First-principles data

(101) α-cristobalite SiO2 bearing 4.9 NH2 groups per nm², etch step (*O)2SiF2 + HCl(g) → (*O)SiClF2 + *OH (HCl breaking the Si-O back bond; once the site has reacted with 1 HF), 1.63 nm² supercell; r2SCAN+rVV10 (remark: not checked against measurements; a proton is already shared or passed in the adsorbed state; the surface is metastable, as it has a lower form); E_ads = E(surface + reactant) − E(surface) − E(reactant) -0.70 eV
Ge(100)-2×1 with both atoms of every dimer capped by a single H, reaction Ge-H* + SiH2(NEt2)2 → Ge-SiH2(NEt2)* + HNEt2 (ligand exchange on a hydrogen-ended surface), surface cell area 1.28 nm²; r2SCAN+rVV10 (remark: not checked against measurements); adsorption energy before reaction, E(adsorbed) − E(separated) -0.63 eV; overall reaction energy, from separated reactants to separated products -0.10 eV; pre-desorption reaction energy, from separated reactants to adsorbed products -0.37 eV; energy of desorption of the gaseous product 0.27 eV
H/Si(111) at a coverage of one H on every top-layer Si atom, etch step (*Si)SiBr3 + HF(g) → *SiH + SiBr3F(g) (HF breaking the last Si-Si back bond), 1.15 nm² supercell; HSE06-D3(BJ)//r2SCAN+rVV10 (remark: not checked against measurements); E_ads = E(surface + reactant) − E(surface) − E(reactant) -0.19 eV; energy of the separated products relative to the separated reactants -0.44 eV
β-Si3N4(0001) terminated with 6.0 NH2 and 6.0 NH groups per nm², reaction Al-N-H* + SiH2I2 → Al-N-SiH2I* + HI (next cycle's ligand exchange; following N-H* + AlMe3 → N-AlMe2* + CH4 and then N-AlMe2* + NH3 → N-AlMe(NH2)* + CH4 and then N-AlMe(NH2)* + NH3 → N-Al(NH2)2* + CH4; the grafted Al is bonded to one N and two NH2 of the surface), 1.50 nm² surface cell; RPBE//r2SCAN+rVV10 (remark: not checked against measurements); E(pre-reaction complex) − E(surface) − E(gas-phase reactant) -0.72 eV; energy of the separated products relative to the separated reactants 0.18 eV; reaction energy ΔE at the best site sampled, with reactants and products at infinite separation 0.04 eV; pre-desorption reaction energy E_rxn (vs. separated reactants) -0.37 eV; volatile by-product desorption energy 0.54 eV